compound  system  theory  remark  E_onset(with defect) − E_onset(without defect) for the same atom's O K-edge absorption [eV]  O K-edge XAS centroid shift vs. the same atom in the defect-free structure [eV]
amorphous Ga2O3  O atom (neighbours Ga at 1.88 Å (which has 5 O), Ga at 1.89 Å (4 O), Ga at 1.95 Å (4 O); 2.91 Å from the defect) at an O vacancy (charge 0; the missing O was bonded to 3 Ga; nearest metals Ga at 2.1 Å, Ga at 2.1 Å, Ga at 2.3 Å, Ga at 3.0 Å and Ga at 3.2 Å)  r2SCAN with half a core hole  such values missed their lab check; a learned potential made the glass  -0.52  -0.19
a-Ga-Zn-O (cation ratio Ga:Zn = 1:5)  O atom (neighbours Ga at 1.85 Å (which has 4 O), Zn at 1.97 Å (4 O), Zn at 2.01 Å (4 O), Zn at 2.03 Å (3 O); 3.35 Å from the defect) at an O vacancy (charge 0; the missing O was bonded to 4 Zn; nearest metals Zn at 1.5 Å, Zn at 1.7 Å, Zn at 2.4 Å, Zn at 2.9 Å and Zn at 3.0 Å)  r2SCAN with half a core hole  such values missed their lab check; a learned potential made the glass; includes a lasting rearrangement of the glass  -0.18  -0.10
amorphous In-Ga-Zn oxide (In:Ga:Zn = 3:2:1)  O atom (neighbours Ga at 1.93 Å (which has 4 O), In at 2.18 Å (6 O), In at 2.26 Å (4 O), In at 2.27 Å (6 O); 2.56 Å from the defect) at an O vacancy (charge 0; the missing O was bonded to 2 In and 1 Ga; nearest metals In at 1.5 Å, In at 1.8 Å, Ga at 2.2 Å, In at 3.6 Å and Ga at 3.7 Å)  LAK with a full core hole on r2SCAN geometries  such values missed their lab check; a learned potential made the glass; the structure isn't a minimum in HSE06  -0.68  -0.12